r2SCAN+U+rVV10 run on tetragonal Cs2CrI4 (cesium chromium iodide) (No. 139) finished: spontaneous magnetization = 0.15 T, spin polarisation at the Fermi level = 100 %
DFT (r2SCAN) run on trigonal Ag2Zn intermetallic (No. 164) finished: density of states at the Fermi energy = 0.28 per eV per atom
DFT (r2SCAN) run on tetragonal NbCuAuZn intermetallic (No. 99) finished: density of states at the Fermi energy = 0.66 per eV per atom
r2SCAN+rVV10 run on monoclinic BaTeSe4 (No. 15) finished: Se 4p orbital occupancy per atom = 4.5, band center ε_4p − EF of occupied Se states = -2.89 eV
DFT (r2SCAN) run on Ta8CN7 (Fm-3m) finished: imaginary dielectric function ε2 (interband only) at 0.5 eV = 226, imaginary dielectric function ε2 (interband only) at 0.75 eV = 112, imaginary dielectric function ε2 (interband only) at 1 eV = 48, imaginary dielectric function ε2 (interband only) at 1.25 eV = 25, imaginary dielectric function ε2 (interband only) at 1.5 eV = 15, imaginary dielectric function ε2 (interband only) at 2 eV = 9.0
r2SCAN+U+rVV10 shifted to the HSE06 gap run on monoclinic VBr2·2H2O (No. 12) finished: n(0) = 1.74, electronic dielectric constant = 3.04, n(589 nm) = 1.77, birefringence Δn at long wavelengths = 0.121, optical birefringence at 589 nm = 0.132, νd = 39
hybrid DFT (HSE06) run on Sc6As2TeS3 (C2/m) finished: calculated energy gap including spin-orbit interaction = 0.00 eV
DFT (r2SCAN) run on Sr4Pt2Ag (Cm) finished: formation energy = -0.63 eV per atom